Relaxed structures from a DFT study of Hf on Ir's site at the 1/2⟨110⟩ 60° dislocation in Ir (Fm-3m)

They can include metastable forms and reference structures, such as a clean host or a free molecule. Learned potentials proposed many of the starting structures, and made any amorphous part.

The defect in the dipole's cell (HfIr629), relaxed in PBEsol with the first 426 atoms held:
630
Lattice="41.2196 0 -0.6772 1.2199 26.5685 0.7014 0 0 8.1259" pbc="T T T"
Ir 24.336 1.26 -0.314
Ir 26.027 3.374 -0.24
Ir 32.51 5.323 -0.163
Ir 27.737 5.492 -0.171
Ir 22.82 5.698 -0.175
Ir 37.247 5.254 -0.142
Ir 34.148 7.5 -0.118
Ir 38.822 7.468 -0.115
Ir 29.502 7.641 -0.119
Ir 24.94 7.872 -0.109
Ir 20.484 8.04 -0.073
Ir 35.735 9.694 -0.085
Ir 40.367 9.702 -0.11
Ir 31.114 9.81 -0.072
Ir 26.536 10.019 -0.053
Ir 16.011 7.983 0.024
Ir 21.998 10.23 -0.01
Ir 28.119 12.183 -0.007
Ir 23.564 12.403 0.025
Ir 17.475 10.246 0.074
Ir 19.005 12.484 0.07
Ir 25.146 14.57 0.064
Ir 15.953 14.682 0.139
Ir 20.551 14.695 0.09
Ir 26.728 16.74 0.107
Ir 22.118 16.889 0.12
Ir 12.946 10.178 0.213
Ir 14.444 12.432 0.158
Ir 11.351 14.57 0.23
Ir 23.715 19.074 0.159
Ir 25.382 21.24 0.206
Ir 11.497 7.925 0.259
Ir 9.859 12.287 0.304
Ir 27.056 23.379 0.269
Ir 23.893 25.694 0.313
Ir 8.376 9.992 0.387
Ir 5.27 12.09 0.448
Ir 6.76 14.384 0.36
Ir 2.274 7.549 0.544
Ir 6.922 7.704 0.468
Ir 3.773 9.811 0.503
Ir 3.997 3.19 0.607
Ir 0.762 5.301 0.563
Ir 5.506 5.436 0.586
Ir 7.292 1.122 0.678
Ir 8.803 3.365 0.669
Ir 10.305 5.602 0.677
Ir 12.145 1.304 0.775
Ir 17.028 1.386 0.948
Ir 13.699 3.519 0.879
Ir 21.9 1.357 1.022
Ir 18.641 3.585 1.041
Ir 26.766 1.15 1.052
Ir 28.447 3.265 1.122
Ir 23.597 3.489 1.104
Ir 15.245 5.711 1.092
Ir 34.88 5.274 1.2
Ir 39.614 5.263 1.228
Ir 30.131 5.398 1.186
Ir 25.317 5.599 1.183
Ir 20.22 5.746 1.175
Ir 36.484 7.469 1.239
Ir 41.159 7.496 1.235
Ir 31.819 7.558 1.235
Ir 27.206 7.746 1.238
Ir 18.258 8.008 1.315
Ir 22.705 7.995 1.259
Ir 33.421 9.737 1.276
Ir 38.051 9.682 1.26
Ir 28.818 9.905 1.289
Ir 24.265 10.141 1.319
Ir 30.401 12.073 1.334
Ir 19.733 10.259 1.379
Ir 25.842 12.299 1.363
Ir 21.284 12.469 1.398
Ir 27.432 14.466 1.405
Ir 22.851 14.649 1.43
Ir 6.988 25.452 1.382
Ir 13.752 7.978 1.495
Ir 15.216 10.219 1.49
Ir 16.726 12.467 1.462
Ir 13.652 14.636 1.533
Ir 18.251 14.704 1.465
Ir 24.428 16.827 1.468
Ir 15.171 16.891 1.512
Ir 19.802 16.921 1.481
Ir 12.038 19.034 1.535
Ir 26.037 19 1.513
Ir 16.707 19.131 1.51
Ir 21.382 19.122 1.511
Ir 8.789 21.141 1.481
Ir 13.537 21.285 1.504
Ir 18.272 21.353 1.531
Ir 10.291 23.387 1.456
Ir 15.081 23.522 1.514
Ir 11.82 25.629 1.454
Ir 12.154 12.372 1.579
Ir 9.054 14.484 1.645
Ir 10.546 16.768 1.584
Ir 7.398 18.868 1.626
Ir 23.007 21.306 1.554
Ir 24.653 23.467 1.613
Ir 19.867 23.557 1.579
Ir 16.652 25.742 1.564
Ir 21.483 25.749 1.647
Ir 9.222 7.81 1.74
Ir 10.664 10.097 1.656
Ir 7.565 12.187 1.735
Ir 26.309 25.604 1.682
Ir 6.079 9.893 1.807
Ir 1.602 3.119 1.934
Ir 3.131 5.362 1.928
Ir 4.603 7.618 1.871
Ir 1.461 9.747 1.895
Ir 2.972 12.011 1.86
Ir 4.875 1.031 1.997
Ir 6.399 3.274 1.99
Ir 7.892 5.521 1.958
Ir 9.719 1.218 2.072
Ir 11.224 3.461 2.081
Ir 14.583 1.353 2.225
Ir 19.468 1.397 2.347
Ir 16.165 3.555 2.34
Ir 12.782 5.647 2.277
Ir 24.336 1.26 2.395
Ir 21.138 3.581 2.435
Ir 26.027 3.374 2.469
Ir 32.51 5.323 2.546
Ir 27.737 5.492 2.538
Ir 17.706 5.741 2.507
Ir 22.82 5.698 2.534
Ir 37.247 5.254 2.567
Ir 34.148 7.5 2.59
Ir 38.822 7.468 2.594
Ir 29.502 7.641 2.589
Ir 24.94 7.872 2.6
Ir 20.484 8.04 2.636
Ir 35.735 9.694 2.624
Ir 40.367 9.702 2.598
Ir 31.114 9.81 2.636
Ir 16.011 7.983 2.732
Ir 26.536 10.019 2.656
Ir 21.998 10.23 2.698
Ir 28.119 12.183 2.702
Ir 23.564 12.403 2.733
Ir 17.475 10.246 2.783
Ir 19.005 12.484 2.778
Ir 25.146 14.57 2.772
Ir 15.953 14.682 2.848
Ir 20.551 14.695 2.799
Ir 26.728 16.74 2.816
Ir 17.486 16.921 2.847
Ir 22.118 16.889 2.828
Ir 11.166 21.22 2.848
Ir 7.888 23.301 2.78
Ir 12.688 23.464 2.837
Ir 9.407 25.544 2.772
Ir 12.946 10.178 2.922
Ir 14.444 12.432 2.867
Ir 11.351 14.57 2.938
Ir 12.857 16.839 2.896
Ir 9.711 18.96 2.923
Ir 14.371 19.093 2.871
Ir 19.045 19.142 2.863
Ir 23.715 19.074 2.867
Ir 25.382 21.24 2.915
Ir 15.905 21.333 2.87
Ir 20.639 21.343 2.898
Ir 17.475 23.554 2.904
Ir 14.233 25.7 2.857
Ir 11.497 7.925 2.968
Ir 9.859 12.287 3.013
Ir 8.244 16.68 2.993
Ir 27.056 23.379 2.977
Ir 22.258 23.529 2.953
Ir 23.893 25.694 3.022
Ir 19.07 25.762 2.969
Ir 8.376 9.992 3.096
Ir 6.76 14.384 3.069
Ir 6.922 7.704 3.177
Ir 3.773 9.811 3.212
Ir 5.27 12.09 3.156
Ir 3.997 3.19 3.316
Ir 0.762 5.301 3.272
Ir 5.506 5.436 3.295
Ir 2.274 7.549 3.253
Ir 7.292 1.122 3.386
Ir 8.803 3.365 3.377
Ir 10.305 5.602 3.386
Ir 12.145 1.304 3.484
Ir 13.699 3.519 3.587
Ir 17.028 1.386 3.657
Ir 21.9 1.357 3.731
Ir 18.641 3.585 3.749
Ir 26.766 1.15 3.761
Ir 28.447 3.265 3.831
Ir 23.597 3.489 3.813
Ir 15.245 5.711 3.801
Ir 34.88 5.274 3.908
Ir 39.614 5.263 3.937
Ir 30.131 5.398 3.894
Ir 25.317 5.599 3.892
Ir 20.22 5.746 3.883
Ir 36.484 7.469 3.947
Ir 41.159 7.496 3.944
Ir 31.819 7.558 3.943
Ir 27.206 7.746 3.947
Ir 18.258 8.008 4.023
Ir 22.705 7.995 3.968
Ir 33.421 9.737 3.985
Ir 38.051 9.682 3.968
Ir 28.818 9.905 3.998
Ir 24.265 10.141 4.028
Ir 30.401 12.073 4.043
Ir 19.733 10.259 4.088
Ir 25.842 12.299 4.071
Ir 21.284 12.469 4.106
Ir 27.432 14.466 4.114
Ir 22.851 14.649 4.139
Ir 6.988 25.452 4.091
Ir 13.752 7.978 4.203
Ir 15.216 10.219 4.199
Ir 16.726 12.467 4.17
Ir 13.652 14.636 4.241
Ir 18.251 14.704 4.174
Ir 24.428 16.827 4.177
Ir 15.171 16.891 4.221
Ir 19.802 16.921 4.19
Ir 12.038 19.034 4.244
Ir 26.037 19 4.222
Ir 16.707 19.132 4.218
Ir 21.382 19.122 4.219
Ir 8.789 21.141 4.19
Ir 13.537 21.285 4.213
Ir 18.272 21.353 4.239
Ir 10.291 23.387 4.164
Ir 15.081 23.522 4.222
Ir 11.82 25.629 4.163
Ir 12.154 12.372 4.288
Ir 10.546 16.768 4.292
Ir 7.398 18.868 4.335
Ir 23.007 21.306 4.263
Ir 24.653 23.467 4.322
Ir 19.867 23.557 4.287
Ir 16.652 25.742 4.273
Ir 9.222 7.81 4.449
Ir 10.664 10.097 4.365
Ir 7.565 12.187 4.444
Ir 9.054 14.484 4.353
Ir 26.309 25.604 4.39
Ir 21.483 25.749 4.355
Ir 6.079 9.893 4.516
Ir 1.602 3.119 4.642
Ir 3.131 5.362 4.637
Ir 4.603 7.618 4.579
Ir 1.461 9.747 4.604
Ir 2.972 12.011 4.569
Ir 4.875 1.031 4.705
Ir 6.399 3.274 4.699
Ir 7.892 5.521 4.667
Ir 9.719 1.218 4.78
Ir 11.224 3.461 4.79
Ir 14.583 1.353 4.933
Ir 16.165 3.555 5.048
Ir 12.782 5.647 4.985
Ir 24.336 1.26 5.103
Ir 19.468 1.397 5.056
Ir 21.138 3.581 5.144
Ir 26.027 3.374 5.178
Ir 27.737 5.492 5.246
Ir 17.706 5.741 5.216
Ir 22.82 5.698 5.243
Ir 32.51 5.323 5.254
Ir 37.247 5.254 5.275
Ir 34.148 7.5 5.299
Ir 38.822 7.468 5.302
Ir 29.502 7.641 5.298
Ir 24.94 7.872 5.308
Ir 20.484 8.04 5.344
Ir 35.735 9.694 5.333
Ir 40.367 9.702 5.307
Ir 31.114 9.81 5.345
Ir 16.011 7.983 5.441
Ir 26.536 10.019 5.365
Ir 21.998 10.23 5.407
Ir 28.119 12.183 5.411
Ir 23.564 12.403 5.442
Ir 17.475 10.246 5.492
Ir 19.005 12.484 5.487
Ir 25.146 14.57 5.481
Ir 20.551 14.695 5.508
Ir 26.728 16.74 5.525
Ir 22.118 16.889 5.537
Ir 7.888 23.301 5.489
Ir 12.688 23.464 5.546
Ir 9.407 25.544 5.481
Ir 12.946 10.178 5.63
Ir 14.444 12.432 5.576
Ir 11.351 14.57 5.647
Ir 15.953 14.682 5.556
Ir 12.857 16.839 5.605
Ir 17.486 16.921 5.556
Ir 9.711 18.96 5.631
Ir 14.371 19.093 5.58
Ir 19.045 19.142 5.572
Ir 23.715 19.074 5.576
Ir 11.166 21.22 5.557
Ir 25.382 21.24 5.623
Ir 15.905 21.333 5.579
Ir 20.639 21.343 5.607
Ir 17.475 23.554 5.613
Ir 14.233 25.7 5.565
Ir 11.497 7.925 5.676
Ir 9.859 12.287 5.722
Ir 8.244 16.68 5.702
Ir 27.056 23.379 5.686
Ir 22.258 23.529 5.662
Ir 23.893 25.694 5.73
Ir 19.07 25.762 5.678
Ir 8.376 9.992 5.804
Ir 6.76 14.384 5.778
Ir 6.922 7.704 5.885
Ir 3.773 9.811 5.921
Ir 5.27 12.09 5.865
Ir 3.997 3.19 6.024
Ir 0.762 5.301 5.981
Ir 5.506 5.436 6.003
Ir 2.274 7.549 5.961
Ir 7.292 1.122 6.095
Ir 8.803 3.365 6.086
Ir 10.305 5.602 6.094
Ir 12.145 1.304 6.192
Ir 13.699 3.519 6.296
Ir 17.028 1.386 6.366
Ir 21.9 1.357 6.439
Ir 26.766 1.15 6.47
Ir 28.447 3.265 6.539
Ir 23.597 3.489 6.521
Ir 18.641 3.585 6.458
Ir 15.245 5.711 6.509
Ir 34.88 5.274 6.617
Ir 39.614 5.263 6.645
Ir 30.131 5.398 6.603
Ir 25.317 5.599 6.6
Ir 20.22 5.746 6.592
Ir 36.484 7.469 6.656
Ir 41.159 7.496 6.652
Ir 31.819 7.558 6.652
Ir 27.206 7.746 6.655
Ir 18.258 8.008 6.732
Ir 22.705 7.995 6.677
Ir 33.421 9.737 6.694
Ir 38.051 9.682 6.677
Ir 28.818 9.905 6.707
Ir 24.265 10.141 6.737
Ir 19.733 10.259 6.796
Ir 30.401 12.073 6.752
Ir 25.842 12.299 6.78
Ir 21.284 12.469 6.815
Ir 27.432 14.466 6.823
Ir 22.851 14.649 6.848
Ir 6.988 25.452 6.799
Ir 13.752 7.978 6.912
Ir 15.216 10.219 6.908
Ir 16.726 12.467 6.879
Ir 18.251 14.704 6.882
Ir 24.428 16.827 6.886
Ir 15.171 16.891 6.929
Ir 19.802 16.921 6.899
Ir 26.037 19 6.931
Ir 16.707 19.132 6.927
Ir 21.382 19.122 6.928
Ir 8.789 21.141 6.899
Ir 13.537 21.285 6.922
Ir 18.272 21.353 6.948
Ir 10.291 23.387 6.873
Ir 15.081 23.522 6.931
Ir 11.82 25.629 6.871
Ir 12.154 12.372 6.997
Ir 13.652 14.636 6.95
Ir 10.546 16.768 7.001
Ir 7.398 18.868 7.043
Ir 12.038 19.034 6.952
Ir 23.007 21.306 6.971
Ir 24.653 23.467 7.03
Ir 19.867 23.557 6.996
Ir 16.652 25.742 6.982
Ir 10.664 10.097 7.074
Ir 9.054 14.484 7.062
Ir 26.309 25.604 7.099
Ir 21.483 25.749 7.064
Ir 9.222 7.81 7.158
Ir 6.079 9.893 7.224
Ir 7.565 12.187 7.153
Ir 3.131 5.362 7.346
Ir 4.603 7.618 7.288
Ir 1.461 9.747 7.313
Ir 2.972 12.011 7.277
Ir 4.875 1.031 7.414
Ir 1.602 3.119 7.351
Ir 6.399 3.274 7.407
Ir 7.892 5.521 7.376
Ir 9.719 1.218 7.489
Ir 11.224 3.461 7.498
Ir 14.583 1.353 7.642
Ir 12.782 5.647 7.694
Ir 19.468 1.397 7.765
Ir 16.165 3.555 7.757
Ir 21.138 3.581 7.852
Ir 17.706 5.741 7.925
Ir 7.888 23.301 8.198
Ir 9.407 25.544 8.19
Ir 12.857 16.839 8.313
Ir 17.486 16.921 8.265
Ir 9.711 18.96 8.34
Ir 14.371 19.093 8.289
Ir 19.045 19.142 8.28
Ir 11.166 21.22 8.266
Ir 15.905 21.333 8.287
Ir 20.639 21.343 8.316
Ir 12.688 23.464 8.254
Ir 17.475 23.554 8.321
Ir 14.233 25.7 8.274
Ir 8.244 16.68 8.411
Ir 22.258 23.529 8.371
Ir 19.07 25.762 8.387
Ir 34.015 0.881 -0.264
Ir 29.186 1.046 -0.293
Ir 38.841 0.849 -0.186
Ir 35.644 3.057 -0.193
Ir 30.854 3.174 -0.223
Ir 40.428 3.068 -0.13
Ir 37.292 11.896 -0.064
Ir 38.831 14.114 -0.058
Ir 40.343 16.369 -0.071
Ir 41.809 18.617 -0.057
Ir 32.691 11.982 -0.032
Ir 34.265 14.151 0.002
Ir 29.711 14.355 0.037
Ir 35.825 16.328 0.026
Ir 31.296 16.519 0.082
Ir 37.321 18.502 0.129
Ir 32.886 18.666 0.139
Ir 28.346 18.903 0.157
Ir 35.113 20.876 0.224
Ir 30.158 21.054 0.207
Ir 40.258 20.876 0.281
Ir 36.79 23.011 0.339
Ir 31.888 23.17 0.282
Ir 28.726 25.501 0.338
Ir 3.668 16.475 0.442
Ir 38.451 25.203 0.426
Ir 33.586 25.291 0.366
Ir 2.175 14.21 0.516
Ir 41.775 23.063 0.48
Ir 2.463 0.951 0.604
Ir 0.672 11.949 0.552
Ir 36.431 0.845 1.12
Ir 31.6 0.953 1.073
Ir 33.252 3.098 1.146
Ir 38.034 3.048 1.189
Ir 34.99 11.92 1.309
Ir 39.593 11.905 1.266
Ir 36.546 14.107 1.334
Ir 41.109 14.153 1.255
Ir 38.1 16.295 1.343
Ir 3.98 20.989 1.338
Ir 2.13 25.278 1.277
Ir 31.988 14.243 1.374
Ir 33.562 16.407 1.414
Ir 39.551 18.616 1.392
Ir 5.484 23.212 1.39
Ir 29.018 16.635 1.451
Ir 35.104 18.569 1.477
Ir 30.631 18.793 1.503
Ir 37.752 20.832 1.563
Ir 32.553 20.945 1.579
Ir 27.759 21.152 1.565
Ir 29.459 23.28 1.629
Ir 5.952 16.578 1.71
Ir 39.288 23.018 1.724
Ir 34.321 23.056 1.659
Ir 31.15 25.395 1.701
Ir 4.468 14.286 1.793
Ir 2.845 18.653 1.845
Ir 36.005 25.243 1.759
Ir 0.044 0.884 1.907
Ir 1.391 16.409 1.885
Ir 40.9 25.228 1.852
Ir 34.017 0.873 2.447
Ir 29.185 1.046 2.416
Ir 38.844 0.849 2.521
Ir 35.642 3.058 2.516
Ir 30.851 3.173 2.485
Ir 1.525 20.939 2.456
Ir 40.427 3.068 2.578
Ir 37.292 11.894 2.645
Ir 40.352 16.375 2.634
Ir 41.813 18.622 2.647
Ir 32.691 11.984 2.676
Ir 38.831 14.115 2.656
Ir 34.265 14.155 2.711
Ir 29.711 14.355 2.746
Ir 35.829 16.339 2.737
Ir 3.053 23.125 2.667
Ir 4.561 25.36 2.693
Ir 31.294 16.517 2.791
Ir 37.325 18.556 2.799
Ir 32.878 18.661 2.849
Ir 6.396 21.056 2.807
Ir 28.347 18.902 2.865
Ir 35.183 20.872 2.928
Ir 30.152 21.055 2.919
Ir 40.243 20.878 2.972
Ir 36.81 23.001 3.041
Ir 31.882 23.175 2.991
Ir 28.727 25.501 3.046
Ir 5.11 18.754 3.078
Ir 38.453 25.203 3.134
Ir 33.574 25.296 3.071
Ir 2.176 14.209 3.224
Ir 3.669 16.475 3.151
Ir 41.784 23.063 3.189
Ir 2.462 0.951 3.312
Ir 0.673 11.95 3.261
Ir 36.431 0.845 3.831
Ir 31.6 0.952 3.785
Ir 38.034 3.047 3.897
Ir 33.251 3.099 3.85
Ir 34.99 11.922 4.017
Ir 39.593 11.906 3.973
Ir 36.546 14.11 4.043
Ir 41.109 14.154 3.963
Ir 38.099 16.315 4.034
Ir 3.969 20.99 4.043
Ir 2.13 25.279 3.984
Ir 31.988 14.243 4.084
Ir 33.562 16.406 4.123
Ir 39.552 18.624 4.11
Ir 5.486 23.212 4.098
Ir 29.018 16.635 4.161
Ir 35.103 18.571 4.185
Ir 30.631 18.794 4.218
Ir 37.759 20.835 4.292
Ir 32.555 20.944 4.26
Ir 27.761 21.151 4.272
Ir 29.46 23.28 4.339
Ir 5.952 16.577 4.419
Ir 34.318 23.063 4.354
Ir 35.999 25.248 4.438
Ir 31.151 25.394 4.412
Ir 4.468 14.286 4.502
Ir 39.291 23.022 4.453
Ir 0.044 0.885 4.613
Ir 1.392 16.408 4.593
Ir 2.847 18.649 4.554
Ir 40.898 25.232 4.562
Ir 29.186 1.046 5.125
Ir 38.84 0.848 5.229
Ir 34.016 0.88 5.159
Ir 35.644 3.057 5.225
Ir 30.853 3.173 5.194
Ir 1.536 20.938 5.155
Ir 40.428 3.068 5.287
Ir 40.346 16.371 5.34
Ir 37.292 11.896 5.354
Ir 32.691 11.982 5.384
Ir 38.83 14.116 5.364
Ir 34.264 14.152 5.42
Ir 35.826 16.336 5.447
Ir 41.811 18.623 5.354
Ir 3.056 23.127 5.379
Ir 4.563 25.36 5.402
Ir 29.711 14.355 5.454
Ir 31.296 16.521 5.499
Ir 37.327 18.509 5.462
Ir 6.394 21.056 5.514
Ir 32.889 18.671 5.56
Ir 28.346 18.903 5.574
Ir 35.089 20.88 5.629
Ir 30.156 21.054 5.632
Ir 40.264 20.879 5.668
Ir 36.779 23.026 5.745
Ir 31.884 23.17 5.702
Ir 5.108 18.754 5.788
Ir 38.449 25.201 5.843
Ir 33.583 25.292 5.779
Ir 28.727 25.501 5.755
Ir 2.174 14.209 5.933
Ir 3.668 16.476 5.861
Ir 41.779 23.07 5.893
Ir 2.464 0.952 6.021
Ir 0.672 11.948 5.97
Ir 36.427 0.841 6.538
Ir 31.604 0.948 6.492
Ir 38.034 3.046 6.606
Ir 33.251 3.101 6.561
Ir 34.99 11.923 6.726
Ir 39.592 11.906 6.682
Ir 41.108 14.153 6.671
Ir 2.137 25.28 6.69
Ir 36.548 14.116 6.75
Ir 31.988 14.244 6.792
Ir 38.093 16.34 6.756
Ir 33.564 16.409 6.831
Ir 39.563 18.633 6.812
Ir 3.969 20.987 6.755
Ir 5.48 23.21 6.807
Ir 29.019 16.636 6.869
Ir 35.132 18.579 6.894
Ir 30.632 18.792 6.923
Hf 37.696 20.803 6.985
Ir 32.624 20.957 6.985
Ir 27.764 21.151 6.982
Ir 29.463 23.279 7.048
Ir 5.952 16.578 7.128
Ir 34.339 23.066 7.07
Ir 31.15 25.395 7.119
Ir 4.468 14.285 7.21
Ir 39.315 23.031 7.155
Ir 36.019 25.222 7.163
Ir 0.043 0.885 7.323
Ir 1.388 16.407 7.302
Ir 2.841 18.652 7.266
Ir 40.942 25.258 7.276
Ir 1.472 20.933 7.858
Ir 3.039 23.115 8.084
Ir 4.556 25.357 8.111
Ir 6.396 21.057 8.223
Ir 5.107 18.755 8.496
